Computed values

Within HSE06, the Cd_Ga-Cd_Ga complex in zinc-blende GaP (charge -1, spin 1/2, about C2v symmetry, nucleus: P with 4 Ga at 2.36 to 2.37 Å, 7.72 Å from the atom with the most spin, mean of 2 alike) (remark: the isotropic part lacks core polarization) is found to have a ³¹P A-tensor principal component of least magnitude of 2.95 MHz, a median-magnitude eigenvalue of A(³¹P) of 3.45 MHz and a largest-magnitude principal value of the ³¹P hyperfine tensor of 36.5 MHz.